PBEsol+D3 gives GaBNP in P$\bar{6}$m2 (+2.4% [11$\bar{2}$0] uniaxial strain) a strain energy of 9.100 meV/atom and a σ$_{uniaxial}$ (tensile > 0) of 8.375 GPa.
LAK gives SiO$_2$ in C222$_1$ (+3% [001] uniaxial strain) a strain energy of 1.287 meV/atom and a σ$_{uniaxial}$ (tensile > 0) of 1.457 GPa.
SevenNet-0 (machine-learned potential) gives normal spinel MgGa$_2$O$_4$ (-1% (001) biaxial strain) a strain energy of 1.139 meV/atom and a mean in-plane normal stress in the tension-positive convention of -1.716 GPa.
PET-OMat-S (machine-learned potential) gives a sheet of Ge$_2$PBr (-1.2% uniaxial strain along the shortest lattice vector) a strain energy of 0.742 meV/atom and a σ$_{2D}$ (uniaxial, tensile positive) of -0.926 N/m.
r2SCAN predicts that YSc$_5$N$_6$ in Pmmm (-1.6% (001) biaxial strain) has a strain energy of 9.754 meV/atom and a mean in-plane normal stress in the tension-positive convention of -7.911 GPa.
PBE gives ordered Sn$_{0.375}$Ge$_{0.0625}$Si$_{0.5625}$ in R3m (uniaxial [11$\bar{2}$0] strain of -1.5%, laterally clamped) a strain energy of 2.161 meV/atom and a σ$_{uniaxial}$ (tensile > 0) of -1.604 GPa.
PET-MAD-S 1.6 (machine-learned potential) gives double perovskite Sr$_2$ZnWO$_6$ in P2$_1$/c (-0.75% [010] uniaxial strain) a strain energy of 0.402 meV/atom and a σ$_{uniaxial}$ (tensile > 0) of -1.351 GPa.
rev-vdW-DF2 gives AlPS$_4$ in P$\bar{4}$2c (+1% (001) biaxial strain) a strain energy of 0.896 meV/atom and a mean in-plane normal stress in the tension-positive convention of 0.593 GPa.